Simulation summary

| Crystal | System | Theory | Remark | Tensile (+) or compressive (−) surface stress along the cell's 5.09 Å axis [N/m] | Surface stress τ transverse to the 5.09 Å unit-cell edge (τ > 0 tensile) [N/m] | Absolute shear surface stress along the 5.09 Å lattice vector [N/m] |
|---|---|---|---|---|---|---|
| unsupported 6-cation-layer HfO2 (001) slab cleaved from the monoclinic P21/c phase | clean slab | r2SCAN+rVV10 | not checked against measurements | 3.13 | 4.37 | 5.72 |